The reaction Hf-N-H* + Ti(NMe2)4 → Hf-N-Ti(NMe2)3* + HNMe2 (next cycle's ligand exchange; following N-H* + HfCl4 → N-HfCl3* + HCl and then N-HfCl3* + NH3 → N-HfCl2(NH2)* + HCl and then N-HfCl2(NH2)* + NH3 → N-HfCl(NH2)2* + HCl and then N-HfCl(NH2)2* + NH3 → N-Hf(NH2)3* + HCl; the grafted Hf is bonded to one N and two NH2 of the surface) on β-Si₃N₄(0001) terminated with 6.0 NH₂ and 6.0 NH groups per nm² (1.50 nm² simulation cell) was studied in r2SCAN+rVV10, where its transition-state interatomic distance of the H–N bond made in the reaction equals 1.38 Å, its transition-state interatomic distance of the Ti–N bond made in the reaction equals 2.08 Å, its d(N–H) at the TS (bond cleaved) equals 1.24 Å, its d(Ti–N) at the TS (bond cleaved) equals 2.27 Å and its lower bound on the TS imaginary frequency equals 1100 cm-1.
the reaction Mo((CH3)3CN)2(CH3NCH2)(N(CH3)2)* → Mo((CH3)3CN)2(N(CH3)2)* + CH3NCH2* on Si-terminated hexagonal MoSi2(10-11) was studied in harmonic transition-state theory on optB88-vdW//rev-vdW-DF2 (remark: the same calculation in rev-vdW-DF2 missed its lab check on barriers; only an estimate, as no saddle converged), where its log10(k_f/s⁻¹) at 200 °C equals 5.1, its log10(k_f/s⁻¹) at 300 °C equals 6.6, its log10(k_f/s⁻¹) at 400 °C equals 7.6 and its log10 of the backward rate constant in site⁻¹ s⁻¹ at 300 °C and unit coverages equals -4.2.
thermal PtSi ALD on PtSi(011) (Si termination, b < a < c) with Pt(PF₃)₄ precursor followed by SiH₄ co-reactant (doses: 10 Pa for 2 s then 100 Pa for 10 s, with 5 s purges) was studied in a mean-field microkinetic model on r2SCAN+rVV10//rev-vdW-DF2 (worse than guessing on published processes) (remark: this model missed its lab check; growth from the precursor alone may be false; its growth probably isn't truly self-limited; saturation is unsure, as dense layers rebuild the surface; no growth of PtSi; that may be false, as this functional puts deposition too far uphill), where its net Pt gain per ALD cycle at a substrate temperature of 100 °C equals 0.00 atoms/nm², its net Si gain per ALD cycle at a substrate temperature of 100 °C equals 0.00 atoms/nm², its net Pt gain per ALD cycle at a substrate temperature of 200 °C equals 0.00 atoms/nm² and its net Si gain per ALD cycle at a substrate temperature of 200 °C equals 0.00 atoms/nm².
the H dopant at a symmetric tilt grain boundary in bcc Mo (Σ17, boundary plane (530), rotation axis [001]) (interstitial solute, N/A = 1.15 nm⁻²) was studied in PBEsol + Landauer transport (remark: the same calculation in r2SCAN missed its lab check on pure metals' clean boundaries; may not be converged), where its change in specific resistance relative to the clean grain boundary equals -0.020 fΩ m², its ASR (area-specific resistance) equals 0.791 fΩ m², its ⟨R⟩, average electron reflection probability equals 49.4 % and its Landauer conductance divided by cross-sectional area equals 0.6248 ×10¹⁵ S/m².